According to DFT (r2SCAN), Zr incorporated on the vanadium sublattice (Zr_V) in orthorhombic TaV2Ge6 (C222, no. 21) (1 in every 8 substituted) has a substitution energy of -1.00 eV.
At the SCAN+rVV10 level, Ti incorporated on the Ta sublattice (Ti_Ta) in cubic TaMn2Ga (Fm-3m, no. 225) (1 in every 8 substituted) (remark: doubtful: it includes the strain energy of another functional's geometry) shows a substitution energy of -0.60 eV.
According to DFT-LDA, Zn incorporated on the Cu sublattice (Zn_Cu) in tetragonal CuAlSe2 (P4_2/m, no. 84) (1 in every 8 substituted) (remark: doubtful: it includes the strain energy of another functional's geometry) has a substitution energy of 1.02 eV.
At the DFT (PBEsol) level, Sn incorporated on the Ga sublattice (Sn_Ga) in hexagonal V3GaC2 (P6_3/mmc, no. 194) (1 in every 8 substituted) shows a substitution energy of 0.70 eV.
According to DFT (PBEsol), P substituting for Si (next to 3 Ge and 1 Si) in SiGe (Cm) (1 in 18) has a substitution energy of 0.27 eV.
According to DFT (PBEsol), Se substituting for O (site 4 of 4) in SrPbHf2O6 (Amm2) (1 in 18) has a substitution energy of 4.36 eV.
According to DFT (r2SCAN), Pd incorporated on the Pt sublattice (Pd_Pt) in hexagonal Pt3In2 (P6_3/mmc, no. 194) (1 in every 24 substituted) has a substitution energy of -0.03 eV.
At the DFT (r2SCAN) level, Si substituting for Ga (site 3 of 4) in Ga4AlPSb4 (R3m) (1 in 12) shows a substitution energy of 1.47 eV.
At the AM05 level, Au substituting for Hg (site 2 of 2) in CdHgTe2 (P3m1) (1 in 8) (remark: doubtful: it includes the strain energy of another functional's geometry) shows a substitution energy of 0.68 eV.
According to hybrid DFT (HSE06), Ni incorporated on the Pt sublattice (Ni_Pt) in orthorhombic Ir2Pt (Cmcm, no. 63) (1 in every 12 substituted) has a substitution energy of 0.11 eV.
At the DFT (PBEsol) level, Nb incorporated on the Ni sublattice (Nb_Ni) in B2 NiAl (1 in every 16 substituted) (remark: doubtful) shows a substitution energy of 2.42 eV.
According to vdW-DF-cx, Cu incorporated on the Pt sublattice (Cu_Pt) in orthorhombic RhPt2ZnO6 (Cmmm, no. 65) (1 in every 6 substituted) (remark: doubtful: it includes the strain energy of another functional's geometry) has a substitution energy of 0.66 eV.